We ran r²SCAN molecular dynamics on a recoiling Si atom in Si3N4 (β-Si3N4 structure, bonded to 4 N, 182-atom cell at 0 K, kicked along [-0.54 0.06 0.49 -1], 34° from pointing at a bonded neighbour, on a line that passes 0.3 Å from the Si atom 3.0 Å ahead, one trajectory after a recoil of 97.2 eV) (remark: there may be one vacancy fewer) and found that its number of surviving N vacancies is 1 and its number of surviving Si vacancies is 1.